When RhIr2 [I4/mmm] is calculated with LDA, the reflectivity at 58.4 nm (TDDFT) is 28.0 %, the reflectivity at 30.4 nm (TDDFT) is 2.07 %, the attenuation length at a wavelength of 58.4 nm from time-dependent DFT is 3.8 nm and the attenuation length at a wavelength of 30.4 nm from time-dependent DFT is 14.0 nm. We ran r²SCAN on Tc4Pt2H [Cm] and found that its reflectivity at 58.4 nm (TDDFT) is 30.7 %, its reflectivity at 30.4 nm (TDDFT) is 0.80 %, its attenuation length at a wavelength of 58.4 nm from time-dependent DFT is 4.1 nm and its attenuation length at a wavelength of 30.4 nm from time-dependent DFT is 13.7 nm. We ran r²SCAN on Tc2Ir3Pt [Amm2] and found that its reflectivity at 58.4 nm (TDDFT) is 34.7 %, its reflectivity at 30.4 nm (TDDFT) is 1.36 %, its attenuation length at a wavelength of 58.4 nm from time-dependent DFT is 3.5 nm and its attenuation length at a wavelength of 30.4 nm from time-dependent DFT is 13.6 nm. When Os2Rh [Cmcm] is calculated with LDA, the reflectivity at 58.4 nm (TDDFT) is 35.4 %, the reflectivity at 30.4 nm (TDDFT) is 1.52 %, the attenuation length at a wavelength of 58.4 nm from time-dependent DFT is 3.7 nm and the attenuation length at a wavelength of 30.4 nm from time-dependent DFT is 17.6 nm. When Li7PS2 [P3m1] is calculated with LDA, the reflectivity at 58.4 nm (TDDFT) is 3.3 %, the reflectivity at 30.4 nm (TDDFT) is 0.06 %, the attenuation length at a wavelength of 58.4 nm from time-dependent DFT is 41.3 nm, the attenuation length at a wavelength of 30.4 nm from time-dependent DFT is 737.4 nm and the absorption length ratio L_abs(30.4 nm)/L_abs(58.4 nm) is 17.8. We ran r²SCAN on UBe14C8 [P-3m1] and found that its reflectivity at 58.4 nm (TDDFT) is 36.2 %, its reflectivity at 30.4 nm (TDDFT) is 1.39 %, its attenuation length at a wavelength of 58.4 nm from time-dependent DFT is 8.9 nm and its attenuation length at a wavelength of 30.4 nm from time-dependent DFT is 31.5 nm. We ran LDA on ScCrB4 [Cmmm] and found that its reflectivity at 58.4 nm (TDDFT) is 27.3 %, its reflectivity at 30.4 nm (TDDFT) is 2.32 %, its attenuation length at a wavelength of 58.4 nm from time-dependent DFT is 8.9 nm and its attenuation length at a wavelength of 30.4 nm from time-dependent DFT is 11.6 nm. When MgBeCl4 [Cmcm] is calculated with LDA, the reflectivity at 58.4 nm (TDDFT) is 8.5 %, the reflectivity at 30.4 nm (TDDFT) is 0.31 %, the attenuation length at a wavelength of 58.4 nm from time-dependent DFT is 12.4 nm, the attenuation length at a wavelength of 30.4 nm from time-dependent DFT is 331.2 nm and the absorption length ratio L_abs(30.4 nm)/L_abs(58.4 nm) is 26.8.